Calculated properties

| crystal | system | method | remark | result |
|---|---|---|---|---|
| initially clean wurtzite ZnO(10-10) surface after adsorption of 6.0 HBr molecules per nm² | 1.34 nm² cell | r2SCAN+rVV10 | a rebuilt layer, which a real surface needn't reach; from a provisional projection | mean Br-Zn ICOHP (added Br bonded to 1 Zn) -2.20 eV; mean Br-Zn bond order ICOBI (added Br bonded to 1 Zn) 0.37 |
| InGaZnO$_4$ (amorphous, initially bare) after HBr adsorption to a surface coverage of 1.7 per square nanometer | 1.16 nm² cell | r2SCAN+rVV10 | a rebuilt layer, which a real surface needn't reach; from a provisional projection; one patch of a glass that a learned potential made | mean Br-Zn ICOHP (added Br bonded to 2 Zn) -1.63 eV; mean Br-Zn bond order ICOBI (added Br bonded to 2 Zn) 0.27 |